DFT results

crystal & case & theory & remark & ΔBE(O 1s) relative to the O mean in the defect-free film [eV] \\
\hline
low-density a-InGaZnO$_4$ (ρ = 5.53 g/cm³) & O atom (neighbours Ga at 1.82 Å (which has 4 O), Zn at 2.02 Å (5 O), In at 2.08 Å (5 O); 2.38 Å from the defect) at an O vacancy (charge +2; the missing O was bonded to 1 In and 2 Ga; nearest metals In at 2.3 Å, Ga at 2.5 Å, Zn at 2.9 Å, Ga at 3.1 Å and Ga at 3.5 Å) & HSE06 ΔSCF on r2SCAN geometries & not checked against measurements; a learned potential made the glass; without the cell's charged background, about 0.2 eV higher per unit of positive charge & 0.45 \\